Calculated properties

Crystal  Space group  Case  Method  Remark  Result
NiCo₃Fe₄  P4/mmm  +0.5% uniaxial strain parallel to [110]  MACE-MPA-0 (machine-learned potential)  -  atomic volume 11.7 Å³ per atom
NbBiCa₂O₆  I4/m  -  MACE-MPA-0 (machine-learned potential)  -  softest optical mode frequency at q = 0 (negative if unstable) -189.8 cm-1
CdMgS₂  P3m1  +3% uniaxial strain parallel to [112̄0]  PET-OMat-S (machine-learned potential)  -  ΔE vs. the undeformed cell 3.428 meV per atom; uniaxial stress (tension positive) 1.483 GPa
AlGaInSb₃  Cm  ordered Cm structure with 57% unlike-atom pairs  DFT (PBEsol)  -  formation enthalpy -0.09 eV atom⁻¹
TiFe₂CaO₆  R3  -  MACE-MPA-0 (machine-learned potential)  -  softest optical mode frequency at q = 0 (negative if unstable) 142.9 cm-1
PbAg₂GeO₄  P3̄m1  under 4 GPa  DFT (r2SCAN)  -  electronic DOS in a window of about ±0.2 eV centered on the Fermi energy 0.350 states/eV per atom
Sc2InN3  Immm  +2.25% shear strain between [100] and [010]  DFT (PBEsol)  -  computed smallest direct gap 1.565 eV
Ni₃CoSi₈  Pm3̄m  ε_biax = -0.8% in the (110) plane  MS2  doubtful  electronic DOS in a window of about ±0.4 eV centered on the Fermi energy 0.147 states/eV per atom
NdOI  P4/nmm  under 8 GPa  PBE+D3(BJ)  -  volume change -17.10 %
TiSi₃Ge₄  P4̄3m  -  GFN1-xTB (tight binding)  -  bulk modulus B 67 GPa
Pd₆ZrCaSi₄  P6/mmm  -  DFT (PBE)  -  theoretical density 7.262 g/cm^3; average distance from each atom to its closest neighbor 2.598 angstrom; a 5.525 angstrom; c lattice constant 7.630 angstrom; ⟨d_NN⟩ (Pd site, 8-fold coordination) 2.625 angstrom
spinel CdIn2O4  Fd-3m  -  HSE06@PBE  -  computed smallest direct gap 2.503 eV
Al₈Mn₄Lu  I4/mmm  under 4 GPa  DFT (PBE)  -  electronic DOS in a window of about ±0.4 eV centered on the Fermi energy 0.631 states/eV per atom
Nb₂YLaO₈  C2  -  DFT (PBE)  -  atomic volume 13.5 Å³ per atom
TiWO₄  P6̄m2  -  r2SCAN+D3(BJ)-ATM  -  formation enthalpy -2.37 eV atom⁻¹
HgO  F-43m  -  DFT (LDA)  doubtful: it includes the strain energy of another functional's geometry  relative energy E_rel (reference: Pnma structure) 136.4 meV per atom
TiWMoAl  F-43m  -  EAM (force field)  -  atomic volume 17.0 Å³ per atom
Al₂GaN₃  Cm  +3% uniaxial strain parallel to [100]  DFT (PBE)  -  atomic volume 11.2 Å³ per atom
Ge2InSbTe5  P3m1  +1.5% uniaxial strain along [1-100]  rev-vdW-DF2  doubtful  electronic DOS in a window of about ±0.2 eV centered on the Fermi energy 0.255 states/eV per atom
wurtzite SiGe  P63mc  +2.4% uniaxial strain along [11-20]  DFT (r2SCAN)  -  ΔE vs. the undeformed cell 5.993 meV per atom; uniaxial stress (tension positive) 3.739 GPa
CdPbTe₂  P3m1  -  DFT (LDA)  -  electron effective mass 0.29 m_e
Au₅Sb  R32  -  PBE+D3(BJ)  doubtful: it includes the strain energy of another functional's geometry  formation enthalpy 0.04 eV atom⁻¹
ReTaS₃Se  P3m1  -  hybrid DFT (HSE06)  -  magnetization M 0.13 μ_B/atom
anti-CdI2-type Ti2O  P-3m1  at 4 GPa  DFT (PBE)  -  atomic volume 12.1 Å³ per atom